Benchmark for MnTh2N3 (Immm)

Density
- calculated, GGA-PBEsol: 11.16 g/cm³
- calculated, r2SCAN+rVV10: 10.85 g/cm³
- calculated, r2SCAN meta-GGA: 10.76 g/cm³
- expt.: 10.796 g/cm³ (from lattice constants)